Simulation summary

orthorhombic Rh2MgCaN2 [Fmmm]; MS-B86bl; energy of formation: -0.25 eV/atom
Ta2Zr2MoP5 [P-6m2]; PBEsol; density of states within about 0.2 eV of the Fermi level: 0.590 states/eV per atom; shear modulus (Hill average): 103.8 GPa; Young's modulus (Hill average): 261.4 GPa; elastic constant C11: 253.9 GPa; elastic constant C12: 112.4 GPa; elastic constant C13: 140.3 GPa